First-principles data

| Compound | Symmetry | System | Method | Remark | Result |
|---|---|---|---|---|---|
| Bi3SeS3 | P21/m | As on the Se site (As_Se), 1 in 4 | HSE06 | - | density of states N(E) averaged over approximately EF ± 0.4 eV 0.238 states/eV per atom |
| ZrV2WN2 | Pmma | - | r2SCAN+SOC | - | density of states N(E) averaged over approximately EF ± 0.4 eV 0.481 states/eV per atom |
| Pt5SSe9 | P3m1 | neutral Se vacancy (V_Se) (site 7 of 9), 45-atom cell | HSE06+D3(BJ) | - | density of states N(E) averaged over approximately EF ± 0.4 eV 0.179 states/eV per atom |
| Y2TeSe | P4mm | - | LDA | - | density of states N(E) averaged over approximately EF ± 0.4 eV 0.535 states/eV per atom |
| Ti6C3N2 | C2/m | Cl on the C site (Cl_C) (site 1 of 2), 1 in 9 | HSE06 | - | density of states N(E) averaged over approximately EF ± 0.4 eV 0.274 states/eV per atom |
| TaRu3B | Pm-3m | Mo on the Ta site (Mo_Ta), 1 in 8 | PBEsol | - | density of states N(E) averaged over approximately EF ± 0.4 eV 0.334 states/eV per atom |
| AgNi5Te8 | I-4m2 | - | LDA | - | density of states N(E) averaged over approximately EF ± 0.4 eV 0.629 states/eV per atom |
| ZrPd14In | P4/mmm | neutral Pd vacancy (V_Pd) (site 1 of 5), 32-atom cell | r2SCAN | - | density of states N(E) averaged over approximately EF ± 0.4 eV 0.989 states/eV per atom |
| Ga4Al2N3AsP2 | R3 | - | PBEsol | - | density of states N(E) averaged over approximately EF ± 0.4 eV 0.091 states/eV per atom |
| Ba4Sb3 | I-43d | - | r2SCAN | - | density of states N(E) averaged over approximately EF ± 0.4 eV 0.957 states/eV per atom |
| FeIr2 | C2/c | neutral Ir vacancy (V_Ir) (next to 4 Fe and 8 Ir), 48-atom cell | PBEsol | - | density of states N(E) averaged over approximately EF ± 0.4 eV 1.157 states/eV per atom; spin polarization near EF -0.10 %; total spin moment per cell 1.011 Bohr magnetons; highest spin magnetic moment among all atomic sites 2.294 Bohr magnetons |
| PtPdAg14 | Amm2 | - | HSE06 | - | density of states N(E) averaged over approximately EF ± 0.4 eV 0.257 states/eV per atom |
| Y2Rh3GaGe4 | P-4m2 | neutral Ga-on-Rh antisite (Ga_Rh) (5-fold site), 30-atom cell | PBEsol | - | density of states N(E) averaged over approximately EF ± 0.4 eV 0.404 states/eV per atom |
| Sn2Si9C | P3m1 | Ga on the Si site (Ga_Si) (site 6 of 9), 1 in 27 | LDA | - | density of states N(E) averaged over approximately EF ± 0.4 eV 0.082 states/eV per atom |
| MnFeCo2Ni4 | P-4m2 | Au substituting for Ni (next to 4 Co, 2 Fe, 2 Mn and 4 Ni), 1 in 16 | r2SCAN+rVV10 | - | density of states N(E) averaged over approximately EF ± 0.4 eV 0.640 states/eV per atom; spin polarization near EF -50.45 %; total spin moment per cell 49.79 Bohr magnetons; highest spin magnetic moment among all atomic sites 3.580 Bohr magnetons |
| Ag3Cu | P4/nmm | Au substituting for Ag (site 3 of 3), 1 in 24 | HSE06 | - | density of states N(E) averaged over approximately EF ± 0.4 eV 0.256 states/eV per atom |
| HfTa2Si2 | P4/mbm | - | HSE06 | - | density of states N(E) averaged over approximately EF ± 0.4 eV 0.210 states/eV per atom |
| Pt2Sn3 | P63/mmc | - | r2SCAN | - | density of states N(E) averaged over approximately EF ± 0.4 eV 0.309 states/eV per atom |
| HfPd6In | P4/mmm | neutral Pd-on-Hf antisite (Pd_Hf), 32-atom cell | HSE06 | - | density of states N(E) averaged over approximately EF ± 0.4 eV 0.391 states/eV per atom |
| TiCu3S4 | P-43m | - | LDA | - | density of states N(E) averaged over approximately EF ± 0.4 eV 0.711 states/eV per atom |
| HfTaS2Se2 | P3m1 | - | r2SCAN | - | density of states N(E) averaged over approximately EF ± 0.4 eV 0.336 states/eV per atom |
| BaTeSe | Imm2 | neutral Se vacancy (V_Se) (next to 2 Te), 36-atom cell | PBEsol | doubtful: it relaxed to a cell whose proportions differ from the given one's by over 8% | density of states N(E) averaged over approximately EF ± 0.4 eV 0.158 states/eV per atom |
| LaPdGaAl | R3m | - | PBEsol | - | density of states N(E) averaged over approximately EF ± 0.4 eV 0.694 states/eV per atom |
| TiNiP | Pnma | Al on the Ni site (Al_Ni), 1 in 8 | r2SCAN | - | density of states N(E) averaged over approximately EF ± 0.4 eV 0.574 states/eV per atom |
| Ti2ZnAl | P4/mmm | neutral Al vacancy (V_Al), 32-atom cell | HSE06 | - | density of states N(E) averaged over approximately EF ± 0.4 eV 0.705 states/eV per atom |
| NbW3Mo2C3 | P3m1 | - | rev-vdW-DF2 | - | density of states N(E) averaged over approximately EF ± 0.4 eV 0.443 states/eV per atom |
| Ta4AlC3 | P63/mmc | Pd substituting for Ta (6-fold site), 12.5% Pd | TM | - | density of states N(E) averaged over approximately EF ± 0.4 eV 0.287 states/eV per atom |
| Pd5Ag2Bi | C2/m | neutral Pd-on-Bi antisite (Pd_Bi), 32-atom cell | HSE06 | - | density of states N(E) averaged over approximately EF ± 0.4 eV 0.325 states/eV per atom |
| FeCoSn2 | P4/mmm | - | OFR2 | - | density of states N(E) averaged over approximately EF ± 0.4 eV 0.710 states/eV per atom; spin polarization near EF -14.52 %; highest spin magnetic moment among all atomic sites 1.269 Bohr magnetons |
| CoNi3Ge2Si2 | Amm2 | Ir substituting for Co, 1 in 4 | r2SCAN+rVV10 | - | density of states N(E) averaged over approximately EF ± 0.4 eV 0.217 states/eV per atom |
| BiIn2Sb3Te9 | P1 | neutral Sb-on-In antisite (site 1 of 2), 30-atom cell | rVV10 | - | density of states N(E) averaged over approximately EF ± 0.4 eV 0.291 states/eV per atom |
| MgPd3Au12 | P4/mmm | - | optPBE-vdW | - | density of states N(E) averaged over approximately EF ± 0.4 eV 0.338 states/eV per atom |